First-principles data

r2SCAN+D3(BJ) predicts that B substituting for C (site 1 of 2) in monoclinic Ti5ZrC6 (space group C2/m) (1-in-18 replacement) has a near-Fermi-level density of states (DOS, window half-width ≈ 0.4 eV) of 0.162 states/eV per atom. r2SCAN-L gives the hexagonal AlGaZn2Zr2(11-20) surface (space group P-6m2) (film 8.5 angstroms in thickness) a near-Fermi-level density of states (DOS, window half-width ≈ 0.2 eV) of 0.568 states/eV per atom. PBEsol gives a slab model of the (110) surface of ZnMgTe2 (roughly 11 Å in thickness, outermost Te sites occupied by Se) an electron affinity of 3.83 eV. r2SCAN+rVV10 gives rhombohedral Al2Cu2Ni (space group R-3m) a near-Fermi-level density of states (DOS, window half-width ≈ 0.4 eV) of 0.549 states/eV per atom. r²SCAN predicts that the tetragonal CaSr2BaSb2O(100) surface (space group I4mm) (film 4.9 angstroms in thickness) has an electron affinity of 1.52 eV. HSE06 predicts that the tetragonal BeNaP(100) surface (space group P4/nmm) (film 9.4 angstroms in thickness) has a surface energy σ of 0.60 J m⁻². PBEsol predicts that Mn3Ge (space group Pm-3m) has a cell parameter a of 3.592 angstrom. SevenNet-0 (machine-learned potential) predicts that Ge substituting for Bi in a sheet of BiZnCu (1-in-8 replacement) has a substitution energy of 0.31 eV. r²SCAN predicts that the tetragonal BiAu2Y2(100) surface (space group P4/mbm) (film 11.8 angstroms in thickness) has an E_vac − EF of 3.61 eV. PBE0 gives KTaO3 (space group Pm-3m) a calculated largest Eg near the Fermi energy of 4.232 eV and a calculated HOMO-LUMO energy gap ΔEHL of 4.232 eV. Measurements on it find a band gap of 3.65 eV (cubic perovskite, 77 K, second of two analyses of same data, Faraday effect). r²SCAN predicts that N substituting for P (site 4 of 4) in trigonal Al3In3P4As2 (space group P3m1) (1-in-12 replacement) has a cell parameter a of 4.029 angstrom, a c-axis lattice parameter of 19.77 angstrom, an average bond length at the dopant site (4 nearest neighbors) of 2.153 angstrom and a lattice volume change on a per-atom basis of -2.929 %. r²SCAN predicts that cubic MoKCs2F6 (space group Fm-3m) has a largest atomic spin magnetic moment of 1.972 μB. r²SCAN gives orthorhombic Pd2Fe5Mn (space group Pmmm) a near-Fermi-level density of states (DOS, window half-width ≈ 0.4 eV) of 0.667 states/eV per atom, a spin polarization around the Fermi energy of -59.29 % and a largest atomic spin magnetic moment of 3.885 μB. PBEsol predicts that tetragonal RuV7 (space group I4/mmm) has a bulk elastic modulus of 220 GPa. PET-OMAD-S (machine-learned potential) predicts that tetragonal Hg3SnSe4 (space group I-42m) (remark: without LO-TO splitting) has a maximum zone-center phonon frequency (no LO-TO splitting) of 161 cm-1. r2SCAN+rVV10 predicts that Zr substituting for Fe in isoferroplatinum (Pt3Fe) (1-in-8 replacement) (remark: not the ground state) has a near-Fermi-level density of states (DOS, window half-width ≈ 0.4 eV) of 0.717 states/eV per atom, a spin polarization around the Fermi energy of -28.43 %, a net μ_spin per cell of 34.73 μB and a largest atomic spin magnetic moment of 3.640 μB. RS-DDH predicts that P substituting for As in rhombohedral Ni2BaAs2O8 (space group R-3) (1-in-8 replacement) has a calculated largest Eg near the Fermi energy of 5.414 eV, a calculated HOMO-LUMO energy gap ΔEHL of 5.414 eV, a net μ_spin per cell of 16 μB and a largest atomic spin magnetic moment of 1.752 μB. r²SCAN gives Hf substituting for Bi in monoclinic BiLaO4 (space group P2_1/c) (1-in-4 replacement) a net μ_spin per cell of 1 μB and a largest atomic spin magnetic moment of 0.180 μB. r2SCAN+SOC gives cubic platinum (space group Fm-3m) a near-Fermi-level density of states (DOS, window half-width ≈ 0.2 eV) of 1.593 states/eV per atom and an average Fermi velocity of 4.077 10⁵ m/s. HSE06 gives the (11-20) surface of AuInSb (space group P3m1) (12.2 Å film) a near-Fermi-level density of states (DOS, window half-width ≈ 0.2 eV) of 0.384 states/eV per atom. LDA gives neutral antisite Sn on the Sc sublattice (site 2 of 2) in monoclinic SnZnSc2N4 (space group Pm) (supercell size: 32 atoms, reference: pure elements) (remark: doubtful: it includes the strain energy of another functional's geometry) a formation enthalpy of 4.63 eV. vdW-DF-cx predicts that the (100) surface of NaBGeO4 (space group I-4) (9.6 Å film) (remark: doubtful: it includes the strain energy of another functional's geometry) has a surface energy σ of 1.46 J m⁻². BEEF-vdW predicts that the orthorhombic MnWTa2(001) surface (space group Pmma) (film 8.8 angstroms in thickness) has an E_vac − EF of 5.04 eV. PBEsol predicts that rhombohedral sodium yttrium chloride (space group R-3) (remark: doubtful) has an electron effective mass m* of 2.60 m0.